According to LDA on rescaled PBEsol geometries, the step running along the [011] direction on the (100) facet of Cu (Fm-3m) (vicinal model: unreconstructed (7 -1 1), single-height steps, terrace width = 8.8 Å) (remark: the same calculation in r2SCAN+rVV10 missed its lab check) has a step energy per repeat unit along the edge of 175 meV and a step energy per unit length of 70.1 meV/Å.
According to LDA on rescaled PBEsol geometries, the alternating A- and B-type close-packed steps on the (0001) surface of Ru (P6<sub>3</sub>/mmc) (unreconstructed monatomic steps, vicinal (01-19) surface, terrace width 10.5 Å, averaged over the two alternating steps) (remark: the same calculation in r2SCAN+rVV10 missed its lab check) has a step energy per repeat unit along the edge of 644 meV and a step energy per unit length of 240.7 meV/Å.
According to r²SCAN+rVV10 on rescaled PBEsol geometries, the step running along the [001] direction on the (110) facet of NiAl (Pm-3m) (unreconstructed single-layer step, vicinal (430) surface, terrace width 14.2 Å, most stable edge termination in PBEsol at mid-range chemical potentials, lowest-coordinated atom 8-fold Al, excess of 0.5 Al atoms per period relative to bulk plus terraces) (remark: this method missed its lab check) has a step energy per repeat unit at the midpoint of the pure-element chemical potential limits of 295 meV, a step energy per unit length at chemical potentials midway between the pure-element limits of 103.3 meV/Å, a ledge energy per edge period in equilibrium with a pure nickel reservoir of 640 meV and a ledge energy per edge period in equilibrium with a pure aluminum reservoir of -49 meV.
At the LDA on rescaled PBEsol geometries level, the close-packed A-type step (square microfacet) on the N-terminated (111) surface of TiN (Fm-3m) ((113) vicinal model, 4.3 Å terrace width, non-reconstructed one-layer step, energetically preferred edge termination in PBEsol halfway between the chemical potential limits, 3-coordinate N as its lowest-coordinated atom, nitrogen deficiency of 0.33 atoms per edge repeat referenced to crystal and terraces) (remark: the same calculation in r2SCAN+rVV10 missed its lab check; the unreconstructed terrace may be unstable against steps) shows a step energy per repeat unit at the midpoint of the pure-element chemical potential limits of -671 meV, a step energy per unit length at chemical potentials midway between the pure-element limits of -227.0 meV/Å, a ledge energy per edge period in equilibrium with a pure titanium reservoir of -1397 meV and a ledge energy per edge period in equilibrium with a pure nitrogen reservoir of 55 meV.
According to r²SCAN+rVV10 on rescaled PBEsol geometries, the step running along the [1-11] direction on the (110) facet of RuAl (Pm-3m) (vicinal model: unreconstructed (3 2 -1), single-height steps, terrace width = 6.1 Å) (remark: this method missed its lab check; run without spin, though a magnetic state lies lower) has a step energy per repeat unit along the edge of 849 meV and a step energy per unit length of 164.4 meV/Å.
According to r²SCAN+rVV10 on rescaled PBEsol geometries, the B step (close-packed, with a triangular microfacet) on the (111) surface of NiSi2 (fluorite structure, unreconstructed, terrace ending in a whole Si-Ni-Si layer, one layer high, from the vicinal (221) surface with terraces 11.0 Å wide, lowest-energy edge termination in PBEsol at midway chemical potentials, whose least coordinated atom is Ni with 6 neighbours, stoichiometric) (remark: this method missed its lab check) has a step energy per repeat unit along the edge of 355 meV and a step energy per unit length of 93.4 meV/Å.
According to PBEsol, the close-packed B-type step (triangular microfacet) on the (111) surface of Ir (Fm-3m) (vicinal model: unreconstructed (221), single-height steps, terrace width = 7.8 Å) (remark: the same calculation in r2SCAN+rVV10 missed its lab check) has a step energy per repeat unit along the edge of 662 meV and a step energy per unit length of 244.1 meV/Å.
According to RPBE on rescaled PBEsol geometries, the step along [1-10] on the (110) surface of MoSi2 (C11b structure, unreconstructed, one layer high, from the vicinal (1 1 -1) surface with terraces 7.8 Å wide, lowest-energy edge termination in PBEsol at midway chemical potentials, whose least coordinated atom is Si with 5 neighbours, with 1 more Si atom per period than the crystal and its terraces would have) (remark: the same calculation in r2SCAN+rVV10 missed its lab check; not converged with the slab's thickness or the k-mesh) has a step energy per repeat unit at the midpoint of the pure-element chemical potential limits of 146 meV, a step energy per unit length at chemical potentials midway between the pure-element limits of 31.9 meV/Å, a ledge energy per edge period in equilibrium with a pure molybdenum reservoir of 495 meV and a ledge energy per edge period in equilibrium with a pure silicon reservoir of -204 meV.